Simulation summary

formula; space group; theory; result; experiment
HfAuBe; P63/mmc; r²SCAN; average volume per atom 16 Å³ per atom; -
K2TeSe2; No. 59; HSE; theoretical E_gap 1.6 eV; -
Tl2(C3H6)(B12H12); No. 143; r²SCAN+rVV10; "highest zone-centre vibrational wavenumber excluding the longitudinal-optical (LO) shift 3208 cm^-1; wavenumber of the most intense Raman band in the 700–1400 cm⁻¹ region 756 cm^-1; scattering efficiency S of the strongest band at Raman shifts from 700 to 1400 cm⁻¹ 162.4 10⁻⁹ per cm and steradian; total Raman scattering efficiency in the 700–1400 cm⁻¹ range (excluding LO modes) 275.9 10⁻⁹ per cm and steradian; area of the dominant Raman band in the 700–1400 cm⁻¹ window normalised to the whole-spectrum area 19 %"; -
silver aluminium sulfide (AgAlS2); No. 166; r²SCAN; formation energy from the elements -0.9 eV atom⁻¹; -
WMoO4; P21; r²SCAN; "smallest eigenvalue of the plasma frequency tensor 1.58 eV; flat-surface solar absorptance 60 %; visible light transmittance of a film 200 nm thick 1 %"; -
CsGeVO4; P3m1; r²SCAN+rVV10; "mass per unit volume 3.82 g cm⁻³; cohesive energy per atom 5.26 eV atom⁻¹"; -
ordered Hg0.2Zn0.8Te; No. 44; HSE; theoretical E_gap 1.6 eV; -
rhombohedral indium(III) oxide; -; r²SCAN; formation energy from the elements -1.8 eV atom⁻¹; formation enthalpy = -1.9193 eV/atom (α, 298 K)